Calculated properties

Q: What does r2SCAN meta-GGA give for NaVSb2 (space group P-6m2, No. 187) (element: Sb)?
A: The mean screening shift of Sb 3d5/2 is -0.02 eV.